Computed values

Au3Cu5In8 [P-3m1] | SevenNet-0 (machine-learned potential) | bulk modulus: 68 GPa
pyrochlore Pb2Ta2O7 [Fd-3m] | PBE | crystal density: 9.321 g/cm^3 | average nearest-neighbour interatomic distance: 2.106 Å | lattice parameter along the a axis: 10.82 Å | mean Pb-site bond distance (CN = 2): 2.342 Å